Calculated properties

[our DFT code (PBEsol)] Si: silicon with 1 B and 2 O added, and 2 Si removed, in charge state −1, structure c14b47: relative energy (starting structure = 0) = -0.39 eV
[r²SCAN] AlInSb₂O₈ (C2/c): crystallographic density Dx = 6.49 g/cm^3, E_compound − E_competing phases = 23 meV per atom, cohesive energy (E_coh) = 4.81 eV atom⁻¹
[our DFT code (r2SCAN)] GaAs, doped with 10^19.5 cm⁻³ Be, grown at 900 °C with anion share 1: log10 hole carrier concentration (cm-3) = 19.49, log10(compensating charge concentration [cm^-3]) = 17.58, supersaturation expressed as a chemical potential difference = -0.345 eV
[VASP (PBEsol)] Σ5(310) Ag bicrystal with B and C at the boundary: specific grain-boundary energy = -1.16 J/m², separation work = 1.64 J/m², grain boundary excess volume per unit area = 0.722 angstrom
[an optimally tuned hybrid (PBE-based)] Sc₂Ba₃O₅I₂ (I4/mmm): SR exact-exchange weight from optimal tuning = 49.8 %, quadratic spread of the Wannier function used to tune the functional = 2.59 Å²
[r²SCAN] H|Si1Ge1|H with 19×10¹² holes per cm²: Stark-induced change in the band gap = -64 meV, gate electrode voltage = -1.71 V, t_CET = 1.77 nm
[r2SCAN+rVV10] Li₄SnS₄ (lithium orthothiostannate) (I4̄2m): formation energy = -1.10 eV atom⁻¹
[GGA-PBE] NbScN₂(101̄4) surface (R3̄m): vacuum work function = 2.70 eV
[our DFT code (r2SCAN)] WSe2, doped with 10^20.6 cm⁻³ Nb, grown at 1100 °C with anion share 0.8 (remark: an upper limit): log10(compensating charge concentration [cm^-3]) = 12
[r²SCAN] Au₂Zr₅O (I4/mmm): calculated energy band gap = 0.00 eV
[r2SCAN+rVV10] HgGeO₃ (R3̄): formation energy = -1.26 eV atom⁻¹
[r2SCAN+rVV10] FeAsP₃ (P2₁): formation energy = -0.21 eV atom⁻¹
[HSE06] BaPoO₃ (Pna2₁): calculated min. direct gap = 2.27 eV
[r²SCAN] BaAlBO4 (P63): mean atomic volume = 12.7 Å³/atom
[GGA-PBE] BaLaBi (I4/mmm): net spin moment = 0.00 μ_B/atom
[r2SCAN+rVV10] PdRuTi₂(331) surface (Fm3̄m): surface energy σ = 2.29 J/m²